First-principles data

r²SCAN + spin-orbit coupling predicts that CsP2AtO8 [C2/m, No. 12] has a valence-band spin splitting Δv of 0.00 meV, a spin-splitting parameter α of the valence band of 0.00 eV Å, a spin-orbit-induced spin splitting in the conduction band of 0.00 meV and a linear spin-splitting coefficient of the conduction band of 0.00 eV Å. r²SCAN + spin-orbit coupling gives Ir2Se3 [R-3c, No. 167] a valence-band spin splitting Δv of 0.00 meV, a spin-splitting parameter α of the valence band of 0.00 eV Å, a spin-orbit-induced spin splitting in the conduction band of 0.00 meV and a linear spin-splitting coefficient of the conduction band of 0.00 eV Å. r²SCAN + spin-orbit coupling predicts that C12H34B12N4 [P-1, No. 2] has a valence-band spin splitting Δv of 0.00 meV, a spin-splitting parameter α of the valence band of 0.00 eV Å, a spin-orbit-induced spin splitting in the conduction band of 0.00 meV and a linear spin-splitting coefficient of the conduction band of 0.00 eV Å. r²SCAN + spin-orbit coupling gives Y2BrCl2 [C2/m, No. 12] a valence-band spin splitting Δv of 0.00 meV, a spin-splitting parameter α of the valence band of 0.00 eV Å, a spin-orbit-induced spin splitting in the conduction band of 0.00 meV and a linear spin-splitting coefficient of the conduction band of 0.00 eV Å. r²SCAN + spin-orbit coupling predicts that BaAg2Hg2O4 [P4/nbm, No. 125] has a valence-band spin splitting Δv of 0.00 meV, a spin-splitting parameter α of the valence band of 0.00 eV Å, a spin-orbit-induced spin splitting in the conduction band of 0.00 meV and a linear spin-splitting coefficient of the conduction band of 0.00 eV Å. r²SCAN + spin-orbit coupling predicts that LiPbGaF6 [P312, No. 149] has a valence-band spin splitting Δv of 1 meV and a spin-orbit-induced spin splitting in the conduction band of 350 meV. r²SCAN + spin-orbit coupling gives SrHgAs2O7 [P-1, No. 2] a valence-band spin splitting Δv of 0.00 meV, a spin-splitting parameter α of the valence band of 0.00 eV Å, a spin-orbit-induced spin splitting in the conduction band of 0.00 meV and a linear spin-splitting coefficient of the conduction band of 0.00 eV Å. r²SCAN + spin-orbit coupling predicts that Ca2BiSbO6 [R-3, No. 148] has a valence-band spin splitting Δv of 0.00 meV, a spin-splitting parameter α of the valence band of 0.00 eV Å, a spin-orbit-induced spin splitting in the conduction band of 0.00 meV and a linear spin-splitting coefficient of the conduction band of 0.00 eV Å. r²SCAN + spin-orbit coupling gives CsScMo2O8 [P-3m1] a valence-band spin splitting Δv of 0.00 meV, a spin-splitting parameter α of the valence band of 0.00 eV Å, a spin-orbit-induced spin splitting in the conduction band of 0.00 meV and a linear spin-splitting coefficient of the conduction band of 0.00 eV Å. r²SCAN + spin-orbit coupling predicts that Sr8Bi4H2O [I4/mmm, No. 139] has a valence-band spin splitting Δv of 0.00 meV, a spin-splitting parameter α of the valence band of 0.00 eV Å, a spin-orbit-induced spin splitting in the conduction band of 0.00 meV and a linear spin-splitting coefficient of the conduction band of 0.00 eV Å. r²SCAN + spin-orbit coupling predicts that C24H26N4O14 [P-1] has a valence-band spin splitting Δv of 0.00 meV, a spin-splitting parameter α of the valence band of 0.00 eV Å, a spin-orbit-induced spin splitting in the conduction band of 0.00 meV and a linear spin-splitting coefficient of the conduction band of 0.00 eV Å. r²SCAN + spin-orbit coupling predicts that TlSnBrF2 [P21/m, No. 11] has a valence-band spin splitting Δv of 0.00 meV, a spin-splitting parameter α of the valence band of 0.00 eV Å, a spin-orbit-induced spin splitting in the conduction band of 0.00 meV and a linear spin-splitting coefficient of the conduction band of 0.00 eV Å. r²SCAN + spin-orbit coupling predicts that double perovskite Ca2InTaO6 has a valence-band spin splitting Δv of 0.00 meV, a spin-splitting parameter α of the valence band of 0.00 eV Å, a spin-orbit-induced spin splitting in the conduction band of 0.00 meV and a linear spin-splitting coefficient of the conduction band of 0.00 eV Å. r²SCAN + spin-orbit coupling predicts that C18H8B2N4S4 [P-1, No. 2] has a valence-band spin splitting Δv of 0.00 meV, a spin-splitting parameter α of the valence band of 0.00 eV Å, a spin-orbit-induced spin splitting in the conduction band of 0.00 meV and a linear spin-splitting coefficient of the conduction band of 0.00 eV Å. r²SCAN + spin-orbit coupling gives Mg(HSO4)2·H2O [P21/c] a valence-band spin splitting Δv of 0.00 meV, a spin-splitting parameter α of the valence band of 0.00 eV Å, a spin-orbit-induced spin splitting in the conduction band of 0.00 meV and a linear spin-splitting coefficient of the conduction band of 0.00 eV Å. r²SCAN + spin-orbit coupling gives Y4N2Te2Se [C2/m, No. 12] a valence-band spin splitting Δv of 0.00 meV, a spin-splitting parameter α of the valence band of 0.00 eV Å, a spin-orbit-induced spin splitting in the conduction band of 0.00 meV and a linear spin-splitting coefficient of the conduction band of 0.00 eV Å. r²SCAN + spin-orbit coupling gives SrAs [P-62m, No. 189] a valence-band spin splitting Δv of 0.00 meV and a spin-orbit-induced spin splitting in the conduction band of 0.00 meV. r²SCAN + spin-orbit coupling gives Rb3Cu3As2 [R-3m] a valence-band spin splitting Δv of 0.00 meV, a spin-splitting parameter α of the valence band of 0.00 eV Å, a spin-orbit-induced spin splitting in the conduction band of 0.00 meV and a linear spin-splitting coefficient of the conduction band of 0.00 eV Å. r²SCAN + spin-orbit coupling gives LiPaSnS4 [Imma] a valence-band spin splitting Δv of 0.00 meV, a spin-splitting parameter α of the valence band of 0.00 eV Å, a spin-orbit-induced spin splitting in the conduction band of 0.00 meV and a linear spin-splitting coefficient of the conduction band of 0.00 eV Å. r²SCAN + spin-orbit coupling predicts that C6H12FeN8O8 [P-1, No. 2] has a valence-band spin splitting Δv of 0.00 meV, a spin-splitting parameter α of the valence band of 0.00 eV Å, a spin-orbit-induced spin splitting in the conduction band of 0.00 meV and a linear spin-splitting coefficient of the conduction band of 0.00 eV Å. r²SCAN + spin-orbit coupling predicts that Ba2GeSi3O10 [P21, No. 4] has a valence-band spin splitting Δv of 3 meV and a spin-orbit-induced spin splitting in the conduction band of 0.00 meV. r²SCAN + spin-orbit coupling gives Cs2SCl6 [Fm-3m] a valence-band spin splitting Δv of 0.00 meV, a spin-splitting parameter α of the valence band of 0.00 eV Å, a spin-orbit-induced spin splitting in the conduction band of 0.00 meV and a linear spin-splitting coefficient of the conduction band of 0.00 eV Å. r²SCAN + spin-orbit coupling predicts that CuAuSeS3 [P21/m, No. 11] has a valence-band spin splitting Δv of 0.00 meV, a spin-splitting parameter α of the valence band of 0.00 eV Å, a spin-orbit-induced spin splitting in the conduction band of 0.00 meV and a linear spin-splitting coefficient of the conduction band of 0.00 eV Å. r²SCAN + spin-orbit coupling gives PaO2F [P3m1, No. 156] a valence-band spin splitting Δv of 140 meV, a spin-splitting parameter α of the valence band of 0.48 eV Å and a spin-orbit-induced spin splitting in the conduction band of 210 meV. r²SCAN + spin-orbit coupling gives BaLaInS4 [P21/m, No. 11] a valence-band spin splitting Δv of 0.00 meV, a spin-splitting parameter α of the valence band of 0.00 eV Å, a spin-orbit-induced spin splitting in the conduction band of 0.00 meV and a linear spin-splitting coefficient of the conduction band of 0.00 eV Å. r²SCAN + spin-orbit coupling predicts that C3H13CaO11P [P21] has a valence-band spin splitting Δv of 0.00 meV and a spin-orbit-induced spin splitting in the conduction band of 0.00 meV. r²SCAN + spin-orbit coupling predicts that C13H17Cl2NO [P21, No. 4] has a valence-band spin splitting Δv of 4 meV and a spin-orbit-induced spin splitting in the conduction band of 0.00 meV. r²SCAN + spin-orbit coupling predicts that LiTaO3 [R3m, No. 160] has a valence-band spin splitting Δv of 0.00 meV, a spin-orbit-induced spin splitting in the conduction band of 120 meV and a linear spin-splitting coefficient of the conduction band of 0.33 eV Å. r²SCAN + spin-orbit coupling predicts that RaHf(BO3)2 [R-3c, No. 167] has a valence-band spin splitting Δv of 0.00 meV, a spin-splitting parameter α of the valence band of 0.00 eV Å, a spin-orbit-induced spin splitting in the conduction band of 0.00 meV and a linear spin-splitting coefficient of the conduction band of 0.00 eV Å. r²SCAN + spin-orbit coupling predicts that Cs3ScBi2 [Ibam, No. 72] has a valence-band spin splitting Δv of 0.00 meV, a spin-splitting parameter α of the valence band of 0.00 eV Å, a spin-orbit-induced spin splitting in the conduction band of 0.00 meV and a linear spin-splitting coefficient of the conduction band of 0.00 eV Å. r²SCAN + spin-orbit coupling gives La7PCl12 [R-3, No. 148] a valence-band spin splitting Δv of 0.00 meV, a spin-splitting parameter α of the valence band of 0.00 eV Å, a spin-orbit-induced spin splitting in the conduction band of 0.00 meV and a linear spin-splitting coefficient of the conduction band of 0.00 eV Å. r²SCAN + spin-orbit coupling predicts that SiO2 [C2/m] has a valence-band spin splitting Δv of 0.00 meV, a spin-splitting parameter α of the valence band of 0.00 eV Å, a spin-orbit-induced spin splitting in the conduction band of 0.00 meV and a linear spin-splitting coefficient of the conduction band of 0.00 eV Å.